{"formula": "free-standing (100) slab of polar orthorhombic (Pca21) ZrO2 with 6 cation layers", "case": "P ∥ c, bare 1×2 surface cell (51 Å²), 1 Ce_Zr in the outermost cation layer", "xc": "r²SCAN on r²SCAN+rVV10 geometries", "remark": "the same calculation in r2SCAN+rVV10 missed its lab check; the doped film is only metastable with the dopants in the middle", "segregation energy per Ce atom from the film center, negative if favored [eV per Ce]": -0.714}
{"formula": "a free-standing (100) film of 6 cation layers cut from polar orthorhombic (Pca21) HfO2", "case": "polar axis c, 1×2 cell, bare, doped with 1 Ce for Hf per 51 Å² cell, dopants in the second cation layer", "xc": "r²SCAN on r²SCAN+rVV10 geometries", "remark": "the same calculation in r2SCAN+rVV10 missed its lab check", "segregation energy per Ce atom from the film center, negative if favored [eV per Ce]": -0.101}
{"formula": "free-standing rutile (P42/mnm) TiO2(110) slab with 6 cation layers", "case": "2×1 cell, bare, 1 Ce_Ti per 38 Å² cell, dopants in the outermost cation layer", "xc": "r²SCAN+rVV10", "remark": "this method missed its lab check", "segregation energy per Ce atom from the film center, negative if favored [eV per Ce]": -0.813}